Simulation summary

Calculations on CeCu2Ge2 in I4/mmm with DFT (PBE) (remark: doubtful) yield a density of states within about 0.2 eV of the Fermi level of 1.258 states/eV per atom and a spin polarisation near the Fermi level of 72.51 %.
With DFT (PBEsol), we obtain for the (111) surface of PtIn2 in Fm-3m (14.9 Å film) a computed band gap of 0.00 eV.
With DFT (PBEsol), we obtain for Ta3Nb2Si3C2 in Imm2 a mean distance from Si to its 6 nearest neighbours of 2.614 Å.
Calculations on a PbCd4Se5(100) slab in Imm2 (slab thickness = 8.9 Å) with optB88-vdW yield an electron affinity of 4.07 eV.
With DFT (PBE), we obtain for a WMo(110) slab in P4/mmm (slab thickness = 6.7 Å) a mean distance to the nearest neighbour of 2.680 Å, a distance between the film's outermost nuclei of 4.371 Å and a shortest distance between two atoms of 2.662 Å.
Calculations on YInGa2Al4O12 in R3 with AM05 (remark: doubtful: it includes the strain energy of another functional's geometry) yield an energy of mixing from YGaAl2O6 and InGaAl2O6 in the R32 structure of -1.592 meV/atom.
With r2SCAN+D3(BJ), we obtain for In3Ga5Al2Sb10 in Pm (remark: doubtful: it includes the strain energy of another functional's geometry) an energy of mixing from Ga4AlSb5 and In4AlSb5 in the Cm structure of 8.224 meV/atom.
With DFT (PBEsol), we obtain for a hexagonal CdSe(10-10) slab (slab thickness = 7.5 Å) an electron affinity of 4.37 eV. As measured, CdSe (P63mc) has an electron affinity of 4.95 eV (approximate value).